Simulation summary

Crystal & Symmetry & Theory & Formation energy [eV/atom] \\
\hline
CaClF$_2$H & P2$_1$/m & DFT (r2SCAN) & -2.77 \\
CuF$_3$O$_2$ & P2/m & r2SCAN+rVV10 & -1.13 \\
Al$_4$CaGe$_2$Pt & R$\bar{3}$m & DFT (r2SCAN) & -0.68 \\
PrV2O6(IO3) & Pbcm & DFT (r2SCAN) & -2.23 \\
GeO$_{12}$Pb$_2$Se$_4$ & P2$_1$/c & DFT (r2SCAN) & -1.13 \\
Pd$_3$SbSn & Cm & DFT (r2SCAN) & -0.41 \\
Au$_3$La$_2$Sb & Fmmm & DFT (r2SCAN) & -0.99 \\
Cu$_2$La$_2$O$_5$ & Cc & r2SCAN+U & -2.40 \\
TiW & Cmmm & DFT (r2SCAN) & -0.01 \\
C14H6Ag2N2O10U & P-1 & r2SCAN+rVV10 & -0.71 \\
NiIrSe6 & P-1 & DFT (r2SCAN) & -0.22 \\
BiCuRuO5 & C2/c & DFT (r2SCAN) & -0.98 \\
Au$_3$La$_2$ & Cmcm & DFT (r2SCAN) & -0.89 \\
Br$_6$NaV$_2$ & C2/m & r2SCAN+U+rVV10 & -1.25 \\
Hf$_2$SbZr & Cmcm & DFT (r2SCAN) & -0.49 \\
Ga$_2$InMg & P4/mmm & DFT (r2SCAN) & -0.02 \\
CoRbS$_3$Zr & P2$_1$/m & DFT (r2SCAN) & -1.45 \\
Ba2Se3 & I41md & r2SCAN+rVV10 & -1.90 \\
C$_{10}$H$_5$F$_4$MnO$_2$ & P$\bar{1}$ & r2SCAN+rVV10 & -0.48 \\
Mg$_6$PtRh$_2$ & P4$_2$/mnm & DFT (r2SCAN) & -0.47 \\
Co$_7$Hf$_3$Mn$_2$ & R$\bar{3}$m & DFT (r2SCAN) & -0.21 \\
TiAu8Zn2 & C2/m & DFT (r2SCAN) & -0.21 \\
NaCoBr3 & Ama2 & r2SCAN+U+rVV10 & -1.07 \\
F$_6$FeFrNi & Imma & r2SCAN+U & -2.67 \\
InKRb₂Sb₂ & Ibam, orthorhombic & r2SCAN+rVV10 & -0.58 \\
PdTe$_3$Y$_2$ & Pnma & r2SCAN+rVV10 & -1.39 \\
CuNpO$_6$Sr$_2$ & C2/m & DFT (r2SCAN) & -2.75 \\
Au$_2$La$_3$Zn$_4$ & C2/m & DFT (r2SCAN) & -0.60 \\
Bi$_2$O$_5$V & Ama2 & r2SCAN+U & -1.73 \\
Ca$_3$In$_2$Mg$_3$ & P$\bar{6}$2m & DFT (r2SCAN) & -0.26 \\
Al$_{12}$Si & Im$\bar{3}$ & DFT (r2SCAN) & 0.13 \\
YAgTeS & P21 & r2SCAN+rVV10 & -1.30 \\